compound	symmetry	case	functional	remark	result
amorphous In-Ga-Zn oxide (In:Ga:Zn = 4:1:1)	-	12 non-hydroxyl O atoms (those within 4 Å of the defect) at interstitial H (charge +1; as a hydroxyl; nearest metals Zn at 2.5 Å, In at 2.6 Å, Ga at 2.6 Å, In at 2.7 Å and In at 3.0 Å)	r²SCAN	not checked against measurements; a learned potential made the glass; without the cell's charged background, about 0.2 eV higher per unit of positive charge	average defect-induced change in the initial-state O 1s binding energy of the same atoms -0.11 eV
perovskite CaTiO₃ supercell of 8 formula units with 1 Ca replaced by Ti and another 1 Ca removed	-	lowest arrangement found, stress-free, space group Pmm2, pseudocubic axes a ≤ b ≤ c	r2SCAN+rVV10	not checked against measurements; the cell is polar, so this may be a frozen ferroelectric's response; includes local shifts around the defects	ionic dipole moment per unit volume from formal charges 40.7 μC/cm2
free-standing (110) film of 3 cation layers cut from zinc blende (F-43m) GaN	-	indexed with a = 4.5 Å, b = 4.5 Å, c = 4.5 Å, no adsorbates	PBEsol on r2SCAN+rVV10 geometries	not checked against measurements	γ_surf (mean of both faces) 2.01 J m-2; total energy with respect to the bulk wurtzite structure (space group P63mc) 1211.0 meV per cation; energy of the crystal that it was cut from relative to the bulk wurtzite (P63mc) phase 11.9 meV per cation; absolute value of the vacuum-level discontinuity across the film 0.00 eV
hydroxyl-terminated monoclinic HfO₂(-111) with 2.3 terminal and 2.3 bridged OH per nm²	-	band of the bend of CH bonded to two C (mixed with the C-C stretch of CH bonded to two C; the 5th highest in wavenumber of 9 such; one mode per cell) at the reacting site after the step OH* + aniline → NHPh* + H2O, simulation cell of 1.3 nm²	rev-vdW-DF2	not checked against measurements; the product may have lower forms	IIR per cell (E ⊥ surface) 0.0 km/mol
otherwise H-saturated Si(001)(2×1)	-	reaction SiH3Cl(g) → SiH3* + Cl* (dissociative adsorption) at the two atoms of one dimer (bare Si and bare Si), surface supercell of 2.36 nm²	rev-vdW-DF2//r2SCAN+rVV10	r2SCAN+rVV10 missed its lab check on barriers	Ea (relative to the adsorbed state) 0.21 eV; transition state energy with respect to the isolated reactants -0.24 eV; reverse reaction barrier 2.06 eV; overall kinetic barrier (largest cumulative energy climb between any state and a later one) 0.21 eV
W(110) with 5.3 Cl per nm² on its terrace	-	etch step *WO2 + *Cl → WO2Cl(g) (the W is an adatom, and takes Cl from the terrace), 1.13 nm² cell	r2SCAN+rVV10	not checked against measurements	energy barrier 0.73 eV; barrier for the reverse step, starting from the adsorbed products 0.67 eV
cobalt (Co)	P6₃/mmc, no. 194	freestanding 0.49 nm thick membrane with (11-20) surface orientation, made, 4 monolayers	RPBE on rescaled PBEsol geometries	-	largest local magnetic moment on any atom 1.89 μ_B; lowest signed atom-resolved magnetic moment (positive along the largest moment) 1.69 μ_B; signed sum of atomic magnetic moments in the 8-atom cell 14.32 μ_B
interstitial oxygen in low-density amorphous InGaZnO₄ (5.53 g/cm³)	-	at a site where it rests at charge 0 as a peroxide ion, with O bonded to Zn at 2.00 Å, Ga at 2.05 Å, In at 2.38 Å, and O bonded to Zn at 1.97 Å, Zn at 2.11 Å, Fermi level at the conduction band minimum, against ½O2	HSE06 (relaxed in HSE06)	a learned potential made the glass; not checked against measurements, and a related check on crystals missed; one site in one model	E_form, charge state 0 1.00 eV
rearranged hydroxyl-terminated (OH) hexagonal La₂O₃(0001) slab in which F atoms replace 5.0 OH groups per nm²	-	removal of one surface atom as LaF3(g), cell area 1.20 nm²	r2SCAN+rVV10	not checked against measurements; an upper bound	ΔE_rem (minimum over sites found, any ligands supplied by the surface) 6.82 eV
TiO₂ with an amorphous structure	-	one Ne atom, bottleneck of one cell, ring = 5 Ti + 5 O, d(bottleneck center–nearest atom) = 1.79 Å in the unperturbed host, guest–host d_min = 2.18 Å for Ne···O	transition-state theory on r2SCAN+rVV10	not checked against measurements; a learned potential made the glass; uncertain by an order of magnitude or more; a real film may be far more permeable	log10 P at 25 °C for that cell (dilute-gas permeability P in mol/(m·s·Pa)) -47.2; log10 P at 200 °C for that cell (dilute-gas permeability P in mol/(m·s·Pa)) -35.0; log10 P at 400 °C for that cell (dilute-gas permeability P in mol/(m·s·Pa)) -28.8
amorphous Ta2O5 with 4.7 OH per nm²	-	reaction O-[C4H12NSi]* + HfCl4 → O-HfCl3* + [C4H12NSi]Cl at a full inhibitor layer of bis(dimethylamino)dimethylsilane (bound by SiMe2(NMe2)2 + H* → SiC4H12N* + C2H7N; 3.1 per nm²), 1.27 nm² cell, gas at 10 Pa	transition-state theory on HSE06-D3(BJ)//r2SCAN+rVV10	not checked against measurements; one patch of a glass that a learned potential made; the slab has a lower form; with estimated vibrations	lg(r_net / s⁻¹) per site, competing pathways excluded, T = 150 °C -16.1; lg(r_net / s⁻¹) per site, competing pathways excluded, T = 250 °C -13.4; lg(r_net / s⁻¹) per site, competing pathways excluded, T = 350 °C -11.5
beta-silicon carbide	-	titanium interstitial, defect charge +4, concentration 1e20 cm⁻³, carrier-phonon scattering not included	r2SCAN + T-matrix and Boltzmann transport	this method missed its lab check on dopants that give free carriers; the defect's scattering is probably a little low	mode-averaged phonon-defect scattering rate at ν = 2 THz 0.35 ns⁻¹; mode-averaged phonon-defect scattering rate at ν = 3 THz 2.1 ns⁻¹; mode-averaged phonon-defect scattering rate at ν = 4 THz 8.1 ns⁻¹; mode-averaged phonon-defect scattering rate at ν = 6 THz 68 ns⁻¹; mode-averaged phonon-defect scattering rate at ν = 8 THz 260 ns⁻¹; mode-averaged phonon-defect scattering rate at ν = 12 THz 210 ns⁻¹